{"formula": "RePt3O6", "sg": "Cmmm", "xc": "MACE-MPA-0 (machine-learned potential)", "volume per atom [A^3/atom]": 11.9}
{"formula": "Nb8Mn", "sg": "I4/mmm", "xc": "GGA-PBEsol", "volume per atom [A^3/atom]": 16.7}